PtTe (space group R-3m, #166), (0001) in-plane biaxial strain of -0.8%
functional: r2SCAN+D3(BJ)
density of states within about 0.2 eV of the Fermi level: 0.439 states/eV per atom
mean Fermi velocity: 8.329 10⁵ m/s
energy relative to the unstrained cell: 1.482 meV/atom
mean in-plane stress, positive in tension: -1.325 GPa

Zr2Pt2GeSn (space group R3m, #160)
functional: r²SCAN
calculated band gap: 1.18 eV